{"formula": "hexagonal B2 Nb4 S1 Sn1", "sg": "P-6m2", "xc": "BEEF-vdW", "remark": "doubtful: the average over energy may be far from the value at the Fermi level itself, and can even change the other way", "average DOS within approximately ±0.4 eV of the Fermi level [states/eV per atom]": 0.411}
{"formula": "KTl", "sg": "Cmce", "case": "neutral K vacancy (next to 6 K and 4 Tl), 24-atom cell", "xc": "r2SCAN+D3(BJ)", "net spin magnetization integrated over the cell [μB]": 1, "largest atomic spin magnetic moment [μB]": 0.050}
{"formula": "monoclinic Pd-Zn-In compound Pd₆ZnIn₅ (0 1 0)", "sg": "C2/m", "case": "6.8 Å film", "xc": "r²SCAN", "remark": "doubtful: the k-mesh, or the interpolation on it, may be too coarse", "work function φ [eV]": 4.42}
{"formula": "orthorhombic lead cadmium telluride (PbCd₂Te₃)", "sg": "Pmn2₁", "case": "neutral vacant Pb site, 24-atom cell, from the pure elements", "xc": "GGA-PBEsol", "defect formation energy [eV]": 1.93}